First-principles data

According to r²SCAN+rVV10, a (112)-oriented surface of GaLiGeO<sub>4</sub> [P4<sub>1</sub>22] has an IE (semilocal DFT) of 7.57 eV and a semi-local DFT electron affinity (EA) of 3.92 eV. According to r²SCAN+rVV10, a (001)-oriented surface of Zn<sub>3</sub>PbLi<sub>2</sub>Cl<sub>12</sub> [P2/m] has an IE (semilocal DFT) of 7.92 eV and a semi-local DFT electron affinity (EA) of 6.51 eV. According to r2SCAN meta-GGA, a (100)-oriented surface of Th<sub>2</sub>N<sub>2</sub>SeBr [Cmce] has an IE (semilocal DFT) of 4.79 eV and a semi-local DFT electron affinity (EA) of 4.00 eV. At the r²SCAN+rVV10 level, a (10-10)-oriented surface of 2H-AlAuO<sub>2</sub> [P6<sub>3</sub>/mmc] (against: TiO2) shows an IE (semilocal DFT) of 5.17 eV and a semi-local DFT electron affinity (EA) of 4.18 eV. At the r²SCAN+rVV10 level, a (001)-oriented surface of yttrium oxyiodide (YOI) [P4/nmm] shows an IE (semilocal DFT) of 6.48 eV and a semi-local DFT electron affinity (EA) of 2.67 eV. At the r²SCAN+rVV10 level, a (100)-oriented surface of Al<sub>2</sub>TlAsS<sub>2</sub> [P-4m2] shows an IE (semilocal DFT) of 5.27 eV and a semi-local DFT electron affinity (EA) of 3.79 eV. At the r²SCAN+rVV10 level, the (111) surface of Ag2ZnTiO4 [C2/m] shows an IE (semilocal DFT) of 5.58 eV and a semi-local DFT electron affinity (EA) of 4.24 eV. According to r²SCAN+rVV10, a (010)-oriented surface of Al<sub>2</sub>CuTe<sub>3</sub>I [Cm] has an IE (semilocal DFT) of 5.05 eV and a semi-local DFT electron affinity (EA) of 3.63 eV.